Compound & Functional & Remark & Thermochemical threshold at 0 K [eV] \\
\hline
electron-impact cracking of MoClBr$_3$ gas to MoBr$_3$⁺ + Cl + 2e⁻ & PBE0-D3(BJ)//ωB97X-D3(BJ) & not checked against measurements & 12.11 \\
the gas-phase dissociative ionization e⁻ + CoMe(CO)2 → Co(CO)2 + CH3⁺ + 2 e⁻ & ωB97M-V//ωB97X-D3(BJ) & not checked against measurements; the double hybrid and the other functionals disagree & 11.70 \\
gas-phase dissociative ionization e⁻ + SiMe2(OEt)2 → SiMe2(OEt) + OEt⁺ (rearranged) + 2 e⁻ & PBE0-D3(BJ)//ωB97X-D3(BJ) & not checked against measurements & 11.26 \\
the gas-phase dissociative ionization e⁻ + S(OH)2 → S(OH)⁺ + OH + 2 e⁻ & PBE0-D3(BJ)//ωB97X-D3(BJ) & not checked against measurements & 12.44 \\
the gas-phase dissociative electron attachment e⁻ + TiF2(OH)2 → TiF2(OH)⁻ + OH & B2GP-PLYP-D3(BJ)//ωB97X-D3(BJ) & not checked against measurements & 3.97 \\
the gas-phase dissociative ionization e⁻ + ZnMePh → ZnMe + Ph⁺ + 2 e⁻ & PBE0-D3(BJ)//ωB97X-D3(BJ) & not checked against measurements & 11.65 \\
the gas-phase dissociative ionization e⁻ + Al(EtCp)Me → Al(EtCp)⁺ + CH3 + 2 e⁻ & B2GP-PLYP-D3(BJ)//ωB97X-D3(BJ) & not checked against measurements & 8.38 \\
the gas-phase dissociative ionization e⁻ + SnH3Et → SnH3 + C2H5⁺ + 2 e⁻ & PBE0-D3(BJ)//ωB97X-D3(BJ) & not checked against measurements & 10.79 \\
gas-phase DEA reaction TaCl$_3$ + e⁻ → TaCl$_2$ + Cl⁻ & B2GP-PLYP-D3(BJ)//ωB97X-D3(BJ) & not checked against measurements; a ground state's spin is unsure & 1.36 \\
gas-phase dissociative ionization e⁻ + IrCp(SMe2) → IrCp⁺ + Me2S + 2 e⁻ & r2SCAN-D4//ωB97X-D3(BJ) & not checked against measurements; a ground state's spin is unsure & 8.87 \\
dissociative attachment process e + SiHFCl$_2$ → Cl + SiHFCl⁻ in the gas phase & B2GP-PLYP-D3(BJ)//ωB97X-D3(BJ) & not checked against measurements & 2.83 \\
gas-phase dissociative electron attachment e⁻ + AlH2(OSiMe3) → AlH2⁻ + OSiMe3 & CCSD(T)//ωB97X-D3(BJ) & not checked against measurements & 4.78 \\
gas-phase dissociative electron attachment e⁻ + SiH3(NEtMe) → SiH3⁻ + NEtMe & CCSD(T)//ωB97X-D3(BJ) & not checked against measurements & 2.43 \\
the gas-phase dissociative ionization e⁻ + GaCl2(NSi2H6) → GaCl2⁺ + NSi2H6 + 2 e⁻ & PBE0-D3(BJ)//ωB97X-D3(BJ) & not checked against measurements & 11.94 \\
the gas-phase ion-pair formation e⁻ + GaMe(OSiH3) → GaMe⁺ + SiH3O⁻ + e⁻ & ωB97M-V//ωB97X-D3(BJ) & not checked against measurements & 7.70 \\
process TeH(SiH$_3$)(g) + e⁻ → Te(SiH$_3$)(g) + H⁺(g) + 2e⁻ & CCSD(T)//ωB97X-D3(BJ) & not checked against measurements & 16.32 \\